When an O atom (bonded to 1 Ga and 3 Zn; 3.61 Å from the defect) at an O vacancy (charge 0; the missing O was bonded to 1 Ga and 3 Zn; nearest metals Zn at 2.1 Å, Zn at 2.1 Å, Zn at 2.5 Å, Ga at 2.6 Å and Ga at 3.1 Å) in amorphous In-Ga-Zn oxide (In:Ga:Zn = 1:3:6) is calculated with DFT-r2SCAN (remark: such values missed their lab check; a learned potential made the glass), the ¹⁷O NMR quadrupolar coupling parameter C_Q is 2.79 MHz and the asymmetry parameter η of the electric field gradient tensor is 0.42.
When 1T-titanium ditelluride is calculated with r2SCAN + Boltzmann transport with electron-phonon scattering (remark: this method missed its lab check on Hall coefficients for a constant mean free path; without dispersion, so weakly bound layers or chains may lie too far apart; the lattice has imaginary phonons at 295 K in one or more functionals; so anisotropic that a polycrystal's value can lie far from the mean; the functionals disagree on the Hall coefficient's sign), the ordinary Hall effect (OHE) coefficient in a weak a-axis magnetic field at 295 K (negative for electrons) is -29.9 ×10⁻¹⁰ m³/C, the RH (ordinary, B → 0, B ∥ c, T = 295 K, negative if electron-like) is 8.01 ×10⁻¹⁰ m³/C, the direction-averaged initial slope dρ_H/dB of the ordinary Hall resistivity at 295 K (negative if electron-like) is -17.2 ×10⁻¹⁰ m³/C and the phonon-limited Hall mobility at 295 K from direction-averaged transport coefficients is 16 cm²/(V s).
When the reaction Al(CH3)3(g) + H* → Al(CH3)2* + CH4(g) (exchange with a surface group; the two bonds swap partners) at a surface Si atom on H-covered (0001) face of 4H-SiC (0.98 nm² supercell) is calculated with r2SCAN+rVV10 (remark: not checked against measurements), the Ea (relative to the adsorbed state) is 1.57 eV, the ΔETS with reactants at infinite separation as reference is 1.19 eV, the reverse activation barrier measured from the adsorbed final state is 1.62 eV and the overall energy barrier including desorption (largest rise from any state to a later one) is 1.57 eV.
We ran HISS on the nitrogen dangling bond (two silicon neighbors) with added hydrogen close to the interface between Si3N4 and (001) silicon (in the amorphous Si3N4, 1.4 Å away from interface 2) (remark: one site in one model; shallow levels aren't counted; a lower structure may be missing) and found that its stable charge state throughout the Si band gap is 0.00 e.
We ran optB88-vdW//rev-vdW-DF2 on the reaction Ir(C2H4)2Cp(g) + 9 NH3(g) → Ir(s) + 9 HCN(g) + 31/2 H2(g) (remark: this method missed its lab check, putting depositions too far uphill) and found that its ΔE_elec of reaction is 17.12 eV, its Gibbs free energy of reaction at 200 °C and 1 bar partial pressure of each gas is 4.45 eV, its Gibbs free energy of reaction at 300 °C and 1 bar partial pressure of each gas is 2.54 eV and its Gibbs free energy of reaction at 400 °C and 1 bar partial pressure of each gas is 0.58 eV.
When a free-standing (101) slab of polar orthorhombic (Pca21) HfO2 with 8 cation layers (polar axis: c, biaxial strain: -1.5%, adsorbates per 35 Å² cell: 1 OH⁻ (positive face) + 1 H⁺ (negative face)) is calculated with PBEsol on r2SCAN+rVV10 geometries (remark: not checked against measurements; rough, as the bare film leaves this phase), the adsorption energy ΔE_ads of H2O on the bare slab, normalized per pair of surface charges added (negative if stabilizing) is -3.205 eV.
When substitutional Ge on the Sn site in freestanding 1T-SnS2 monolayer is calculated with DFT-HSE06 (remark: such sites, shapes and spins missed their lab check), the spin magnetic moment per supercell, charge state -2 is 0.0 μB, the separation between the Ge atom and its closest neighbour, S, for q = -2 is 2.69 Å and the Bader charge of the Ge atom in charge state -2 is 0.99 e.
When gaseous H2CS (name: thioformaldehyde) is calculated with PBE0-D3(BJ)//ωB97X-D3(BJ), the vertical ionization potential is 9.24 eV and the adiabatic ionization energy is 9.20 eV.
We ran DFT-r2SCAN on an O atom (of a hydroxyl; neighbours In at 2.13 Å (which has 6 O), In at 2.16 Å (5 O), Ga at 2.28 Å (6 O); H at 0.985 Å; 0.99 Å from the defect) at interstitial H (charge +1; as a hydroxyl; nearest metals In at 2.6 Å, Ga at 2.8 Å, In at 2.8 Å, Ga at 3.0 Å and Ga at 3.0 Å) in amorphous In-Ga oxide (In:Ga = 1:1) (remark: such values missed their lab check; a learned potential made the glass) and found that its ¹⁷O NMR quadrupolar coupling parameter C_Q is -5.57 MHz and its asymmetry parameter η of the electric field gradient tensor is 0.12.
We ran transition-state theory with Eckart tunneling on ωB97M-V//ωB97X-D3(BJ) on the gas-phase ligand exchange Rh(CH2CHCHCH2)Cp + Al(CH3)3 → Rh(CH2CHCHCH2)(CH3) + Al(CH3)2Cp (remark: not checked against measurements; in ωB97M-V at 300 °C it's limited by the products' separation, so only an upper bound) and found that its log10 rate constant (cm3 molecule-1 s-1, 100 °C, high-P limit) is -33.7, its log10 rate constant (cm3 molecule-1 s-1, 200 °C, high-P limit) is -28.2, its log10 rate constant (cm3 molecule-1 s-1, 300 °C, high-P limit) is -24.6 and its log10 rate constant (cm3 molecule-1 s-1, 400 °C, high-P limit) is -22.1.
We ran DLPNO-CCSD(T)/CBS//B3LYP-D4 plus ωB97M-V/SMD solvation on the aqueous reaction between the HF2⁻ anion and Si(OH)F2-H that breaks the Si–H bond (explicit solvation by 3 further H2O, 1 mol dm⁻³ etchant, by an associative mechanism) (remark: this method missed its lab check) and found that its reactant-complex free energy at 25 °C, referenced to the free reactants is 20.1 kJ/mol, its free energy of intermediate 1 (adduct) at 25 °C with respect to the separated reactants is -7.2 kJ/mol, its ΔG‡ of TS2 (Si–F bond making with H transfer, 25 °C) measured from the separated reactants is 40.6 kJ/mol, its Gibbs energy ΔG of the 2nd intermediate (addition complex) relative to the infinitely separated reactants at 25 °C is 38.1 kJ/mol, its Gibbs energy of the third transition state relative to the separated reactants (Si-H breaks and H transfer, 25 °C) is 48.6 kJ/mol and its G(product complex) − G(separated reactants) at 25 °C is -114.9 kJ/mol.
When the etch step (*N)2SiF2 + CH2F2(g) → (*N)SiF3 + *N(CH2F) (CH2F2 breaking the Si-N back bond; once the site has reacted with 1 HF; the site also has a dative bond to *NH2) on β-Si3N4(0001) with 6.0 NH2 and 6.0 NH per nm² (1.50 nm² cell) is calculated with rev-vdW-DF2//r2SCAN+rVV10 (remark: r2SCAN+rVV10 missed its lab check on barriers), the activation energy Ea, referenced to the adsorbed state is 2.67 eV, the saddle-point energy relative to the separated reactants is 2.33 eV and the reverse activation energy is 2.30 eV.
We ran r2SCAN+rVV10 on the reaction SiH3Cl(g) → SiH3* + Cl* (dissociative adsorption) at two bonded surface atoms (bare Si and bare Si) on otherwise H-terminated Si(110) (1.25 nm² supercell) (remark: this method missed its lab check on barriers) and found that its Ea (relative to the adsorbed state) is 0.13 eV, its ΔETS with reactants at infinite separation as reference is -0.27 eV, its reverse activation energy is 2.14 eV and its energetic span of the reaction path (largest rise from any state to a later one) is 0.13 eV.
We ran ωB97M-V without VV10//ωB97X-D3(BJ) on gaseous SiHFBrI (name: bromofluoroiodosilane) and found that its μ is 0.97 D.
When Br substituting for N in monoclinic ordered In0.125Al0.875N (space group Cm) (chemically ordered alloy, 2a site, 4 Al neighbors, mean bond length 1.94 Å) is calculated with DD-RSH-CAM, the r_min(Br–Al), charge state q = +2 is 2.43 Å, the Br off-site displacement, q = +2 is 0.12 Å, the r_min(Br–Al), charge state q = 0 is 2.41 Å and the Br off-site displacement, q = 0 is 0.11 Å.
We ran ωB97M-V with measured sublimation enthalpies and rev-vdW-DF2's formation energy of the solid on the reaction 5 Rh(acac)(CO)2(g) + 3 SiHCl3(g) + 11/2 H2(g) → Rh5Si3(s) + 5 CH3CCH(g) + 5 CH2CO(g) + 10 CO(g) + 9 HCl(g) + 5 H2O(g) (acac: acetylacetonate) (remark: this method missed its lab check) and found that its reaction enthalpy at 298 K is 15.74 eV.
We ran r2SCAN with HSE06 band edges on an interstitial Cr atom in α-gallium oxide (space group R-3c) (remark: a lower state may be missing; less sure for a partly filled d or f shell; a charge may not be stable; an unsure finite-size correction; the carriers may be the host's own; the host's gap may be too narrow) and found that its (+5/+6) level relative to the valence band maximum is 0.26 eV and its (+5/+6) level's depth below the conduction band minimum is 4.38 eV.
When Si on Ga's site next to interstitial O in InGaZnO4 (space group P2/m) (Ga and Zn ordered in rows, charge 0, spin 1/2, about C1 symmetry, nucleus: In with 6 O at 2.14 to 2.26 Å, 3.59 Å from the atom with the most spin) is calculated with r2SCAN on HSE06 geometries (remark: this charge is never the stable one; the isotropic part lacks core polarization), the ¹¹⁵In isotropic hyperfine constant is 2.37 MHz and the anisotropic ¹¹⁵In hyperfine interaction constant b (A∥ = a + 2b) is 0.38 MHz.
When a Ga atom (bonded to 4 O; 3.78 Å from the defect) at an O vacancy holding one H (charge +1; as H on metal; the missing O was bonded to 1 In, 1 Ga and 1 Zn; nearest metals Zn at 1.8 Å, In at 2.2 Å, Ga at 2.7 Å, Zn at 3.3 Å and Zn at 3.7 Å) in amorphous indium gallium zinc oxide with an atomic ratio of In:Ga:Zn = 1:3:2 is calculated with HSE06 on r2SCAN geometries (remark: such values missed their lab check; a learned potential made the glass), the nuclear quadrupole coupling constant C_Q of ⁷¹Ga is -10.0 MHz.
We ran B2GP-PLYP-D3(BJ)//ωB97X-D3(BJ) on the gas-phase dissociative electron attachment e⁻ + InCl3(AsH3) → InCl2(AsH3)⁻ + Cl (remark: not checked against measurements) and found that its thermodynamic threshold energy at 0 K is 0.72 eV.
When a single Cu adatom on Co(0001) with 0.25 ML Al substituted into the top layer is calculated with RPBE (remark: the same calculation in r2SCAN+rVV10 missed its lab check on metal adatoms; the added element's arrangement is assumed), the adatom adsorption energy, E_ads = E(slab+atom) − E(slab) − E(atom) is -2.602 eV.
We ran DFT-PBEsol on Pbca-ZrO2 (antipolar orthorhombic polymorph) (in-plane cell vectors of the polar phase's (001) plane scaled by 0% biaxial strain, own orientation of lowest energy) (remark: not checked against measurements) and found that its energy difference from the polar Pca2_1 film, E − E_film(Pca2_1) is -10.6 meV per formula unit.
We ran RPBE//r2SCAN+rVV10 on the reaction O-H* + SiH2Me2 → O-SiHMe2* + H2 (first ligand exchange) on a-SiO2 at a surface coverage of 4.1 OH/nm² (cell area 1.45 nm²) (remark: not checked against measurements; one patch of a glass that a learned potential made) and found that its reactant Ead (negative for exothermic adsorption) is 0.15 eV, its final-state energy with the by-product desorbed, referenced to the isolated reactants is -0.61 eV, its ΔE from infinitely separated reactants to infinitely separated products for the best of the sites tested is -0.78 eV, its ΔE (separated reactants → adsorbed products, before desorption) is -0.60 eV and its volatile by-product desorption energy is -0.02 eV.
When the elementary step RuO(acac)* → RuO* + acac* over the Ru(10-11) slab (acac: acetylacetonate) is calculated with r2SCAN+rVV10//rev-vdW-DF2 (remark: this method puts whole depositions too far uphill), the reaction energy for separately adsorbed reactants and products is -0.24 eV.